DFT results

According to r²SCAN on HSE06 geometries, interstitial W in alpha-Al2O3 (space group R-3c) (charge +1, spin 1/2, about Ci symmetry, nucleus: Al with 6 O at 1.83 to 2.01 Å, 2.86 Å from the atom with the most spin, mean of 2 alike) (remark: the sign means little, as η is near 1) has a quadrupole coupling eQVzz/h of ²⁷Al of -2.82 MHz.
According to DFT-HSE06, the V_N defect in w-AlN (charge +2, spin 1/2, about C3v symmetry, nucleus: Al with 3 N at 1.82 Å, 3.66 Å from the atom with the most spin) has a quadrupole coupling eQVzz/h of ²⁷Al of 28.4 MHz, a field-gradient asymmetry η of 0.00, a net spin on the atom (in its Voronoi cell) of 0.075 electrons, a net s spin on the atom (in its PAW sphere) of -0.001 electrons, a net p spin on the atom (in its PAW sphere) of 0.004 electrons and a net d spin on the atom (in its PAW sphere) of 0.003 electrons.